Calculated properties

At the DFT-r2SCAN level, MoSiGe [P3212] (pressure: 9 GPa) shows a lowest zone-center optical phonon frequency (negative if imaginary) of 159.5 cm-1. At the DFT-r2SCAN level, BeCd2Zn2Te5 [R3m] (cell parameters taken from BeHg2Zn2Te5) shows a mean nearest-neighbour distance of 2.644 Å and a mean distance d_avg of the 4 nearest atoms from the Cd site of 2.789 Å. According to DFT-HSE06, Sc2HfIr2 [P-3m1] has an electronic density of states near the Fermi level (within about 0.2 eV) of 0.493 states/eV per atom, a VRH shear modulus G of 56.00 GPa, a Young's modulus (Voigt–Reuss–Hill average) of 148.7 GPa, a C11 of 226.5 GPa, a C12 of 111.9 GPa and a C13 of 113.5 GPa. According to DFT-PBEsol, AgCuBi [C2/m] has a V/N of 20.2 A^3/atom.